Simulation summary

Compound	Space group	System	Method	Result
wurtzite GaN	P63mc	B on Ga's site next to interstitial N, charge +1, Cs symmetry	PBEsol at r2SCAN's lattice	length of the defect's N-N bond 1.273 Å; mean separation of the defect's boron atom from 4 neighbouring nitrogen atoms 1.617 Å
cubic BN	-	point defect N_{i}, q = 0, symmetry D2, approximately D2d	RPBE at r2SCAN's lattice	length of the defect's N-N bond 1.275 Å
bixbyite Sc2O3	-	(N_{O} + N_{O}) complex, C2-symmetric defect with net charge +2	PBEsol at r2SCAN's lattice	length of the defect's N-N bond 1.268 Å